First-principles data

Q: What does EAM (force field) give for WCo5PtAl (Amm2)?
A: The volume per atom is 12.7 Å3/atom.

Task: estimate the DFT-r2SCAN result for Rb3VSeTe3 (R3m, No. 160).
Answer: formation energy -1.00 eV atom⁻¹

Q: What does PBEsol+DMFT give for VRh (P4/mmm)?
A: The highest long-lived on-site d-electron moment in the paramagnetic (PM) phase is 0.379 μ_B, the highest instantaneous on-site magnetic moment of the d electrons is 1.922 μ_B and the quasiparticle mass enhancement factor m*/mb is 1.367.

Task: estimate the DFT-PBEsol result for Mg2SiSe4 (P-3m1) (remark: doubtful).
Answer: static dielectric constant ε0 12.1

Q: What does DFT-PBEsol give for ZrTi2NiSi4 (Pm) (-1.2% biaxial strain in the (001) plane)?
A: The DOS within ~0.2 eV of EF is 0.579 states/eV per atom, the strain-induced change in total energy is 2.628 meV/atom and the avg. in-plane stress (+ = tension) is -2.243 GPa.

Q: What does DFT-PBEsol give for Ba2Y2O5 (P2_1/c, No. 14) (in the unit cell of Ba2Bi2O5)?
A: The absorption index k at 589 nm is 0.000.

Q: What does SevenNet-l3i5 (machine-learned potential) give for V3W2 (R-3m, No. 166)?
A: The shear modulus (VRH average) is 44.49 GPa, the Hill-averaged Young's modulus is 125.2 GPa, the elastic stiffness coefficient c11 is 270.1 GPa, the elastic stiffness coefficient c12 is 177.9 GPa, the elastic stiffness coefficient c13 is 210.8 GPa and the elastic stiffness coefficient c33 is 329.9 GPa.

Task: estimate the DFT-PBEsol result for Fe2Ni3Cu (P4/mmm, No. 123) (under biaxial strain of +1.5% in the (110) plane, other dimensions fixed).
Answer: net magnetic moment μ 1.12 μB/atom